(001) Mo$_2$WNbC$_2$ surface in P2$_1$, No. 4, film 18.2 angstroms in thickness
functional: DFT-r2SCAN
computed VBM–CBM gap: 0.00 eV

RhCr$_8$ in I4/mmm, No. 139
functional: OFR2
computed VBM–CBM gap: 0.00 eV

(110) BiGaSr surface in Pnma, No. 62, film 8.4 angstroms in thickness
functional: DFT-PBEsol
computed VBM–CBM gap: 0.00 eV

InPd$_4$Gd in F-43m, No. 216
functional: HISS
computed VBM–CBM gap: 0.00 eV

Mg3Hf2TiN6, (100) film, about 13 Å thick (on the ordered crystal's own axes), with Zn for the outermost Mg
functional: DFT-HSE06
computed VBM–CBM gap: 1.86 eV

AuPtW in P4/nmm, No. 129
functional: DFT-HSE06
computed VBM–CBM gap: 0.00 eV

ScNi2Ge3 in I4/mmm
functional: HISS
computed VBM–CBM gap: 0.00 eV

LiPoO2Br in P21/m
functional: DFT-HSE06
computed VBM–CBM gap: 4.31 eV

(010) SnNiAuIn surface in C2/m, No. 12, film 10.3 angstroms in thickness
functional: vdW-DF-cx
computed VBM–CBM gap: 0.00 eV

ZrMo3C2N2 in C2/m, (010) surface, 4.4 Å film
functional: DFT-PBEsol
computed VBM–CBM gap: 0.00 eV

Zr$_2$N$_2$O in I4/mmm, No. 139
functional: DFT-PBEsol
computed VBM–CBM gap: 1.54 eV

filled beta-Mn-type Pd$_2$Mo$_3$N
functional: DFT-PBEsol
computed VBM–CBM gap: 0.00 eV

Co3Ag2Cu2 in R3m
functional: DFT-r2SCAN
computed VBM–CBM gap: 0.00 eV

(110) SnSi$_3$C$_2$Ge$_2$ surface in Fmm2, No. 42, film 7.4 angstroms in thickness
functional: DFT-PBEsol
computed VBM–CBM gap: 0.00 eV

Bi$_2$EuCa$_3$Sb$_4$ in Cm, No. 8
functional: DFT-HSE06
computed VBM–CBM gap: 0.00 eV

wurtzite InN in P63mc, (10-10) surface, 12.3 Å film
functional: DFT-PBEsol
computed VBM–CBM gap: 0.21 eV
observed: bulk InN (P63mc): band gap 0.67 eV